DFT results

Task: estimate the r²SCAN+SOC result for phosphorus at the sulfur position (next to 2 Hg and 2 Zn) in monoclinic HgZn₅S₃Se₃ (Pm) (1 in 6) (remark: doubtful: it includes the strain energy of another functional's geometry).
Answer: substitution energy 1.88 eV

Q: What does r2SCAN give for magnesium at the titanium position in orthorhombic TiWSi (Pnma) (1 in 8)?
A: The substitution energy is 1.89 eV.

Task: estimate the optB88-vdW result for sulfur at the tellurium position (site 1 of 4) in trigonal HfZrTa₂Te₈ (P3̄m1) (1 in 24) (remark: doubtful: it includes the strain energy of another functional's geometry).
Answer: substitution energy -1.14 eV

Q: What does SOGGA11 give for Pb substituting for Bi (next to 4 Au and 6 Sb) in In3Au4Sb3Bi2 (Cm) (1 in 6) (remark: doubtful: it includes the strain energy of another functional's geometry)?
A: The substitution energy is -0.12 eV.